DFT results

polar orthorhombic hafnium oxide (Pca21), V(O)–Ti(Hf) pair, charge +1, spin 1/2, on the O site with 4 Hf at a mean 2.18 Å, about C1 symmetry, nucleus: Ti with 6 O at 1.91 to 2.30 Å, part of the defect and with the most spin by DD-PBE0 on HSE06 geometries (remark: not checked against measurements; the electron may be partly the host's own) → quadrupole coupling eQVzz/h of ⁴⁷Ti -7.32 MHz
rutile (titanium dioxide), point defect Tc(Ti), charge 0, spin 3/2, about D2h symmetry, nucleus: Ti with 6 O at 1.93 to 2.00 Å, 2.98 Å from the atom with the most spin, mean of 2 alike by DD-PBE0 on HSE06 geometries (remark: not checked against measurements) → quadrupole coupling eQVzz/h of ⁴⁷Ti -17.4 MHz
antiferrodistortive strontium titanate, point defect Ni(Ti), charge -2, spin 1, about C4h symmetry, nucleus: Ti with 6 O at 1.82 to 2.05 Å, 3.85 Å from the atom with the most spin, mean of 6 alike by PBEsol on HSE06 geometries (remark: not checked against measurements; some of the distortion may be the host's own) → quadrupole coupling eQVzz/h of ⁴⁷Ti -14.2 MHz
tetragonal HfSiO4 (hafnium silicate) (I41/amd), Ti(Hf)–Si(Hf) pair, charge -1, spin 1/2, about Cs symmetry, nucleus: Ti with 7 O at 1.97 to 2.21 Å, part of the defect and with the most spin by r2SCAN on HSE06 geometries (remark: not checked against measurements) → quadrupole coupling eQVzz/h of ⁴⁷Ti 41.9 MHz
4H-silicon carbide (P63mc), Ti(Si)–Cl(C) pair, 4H polytype, charge 0, spin 1/2, on the quasi-cubic site of C and the quasi-cubic site of Si, about Cs symmetry, nucleus: Ti with 4 C at 1.96 to 2.39 Å, 1 Cl at 2.41 Å and 1 Si at 2.64 Å, part of the defect and with the most spin by HSE06 hybrid DFT (remark: not checked against measurements; the ground state is unsure) → quadrupole coupling eQVzz/h of ⁴⁷Ti 51.3 MHz, field-gradient asymmetry η 0.56